First-principles data

| Crystal | Symmetry | System | Method | Migration energy ΔE_m [eV] |
|---|---|---|---|---|
| tetragonal BaTiO3 | P4mm | Ba migration by the vacancy mechanism, charge: 2, path: the easiest | r²SCAN on a learned potential's paths | 4.24 |
| BaPt4Ge12 | Im-3 | Ge migration by the interstitial mechanism, path: the easiest | r²SCAN on a learned potential's paths | 0.52 |